DFT results

methylated amorphous SiO2 with 2.8 × 10¹⁴ Si-CH3/cm² and 1.4 × 10¹⁴ OH/cm² (SiOCH model), reaction O-H* + SiHCl3 → O-SiCl3* + H2, 1.45 nm² supercell | rev-vdW-DF2//r2SCAN+rVV10 (remark: r2SCAN+rVV10 missed its lab check on barriers; one patch of a glass that a learned potential made; the slab may have a lower form) | ETS − EIS, with the adsorbed state as initial state (IS) 1.61 eV | ETS − E(separated reactants) 1.15 eV
Si(100)-(2×1) surface with every surface dimer terminated by one H per atom, etch step H2O2(g) → H2O (near the surface, with no covalent bond to it) + O (on its neighbour Si and a further Si), with the surface's Si-Si parted (the first reaction of H2O2 near the Si-Si back bond of (*Si)2(*SiH)SiH), 1.18 nm² surface cell | HSE06-D3(BJ)//r2SCAN+rVV10 with a CCSD(T) cluster correction (remark: r2SCAN+rVV10 missed its lab check on barriers; another bond may react more easily) | forward activation barrier starting from the adsorbed reactant 1.10 eV | transition-state energy vs. reactants at infinite separation 0.85 eV | activation energy of the reverse reaction 5.91 eV | largest cumulative energy rise between any state and a later one on the reaction pathway 1.10 eV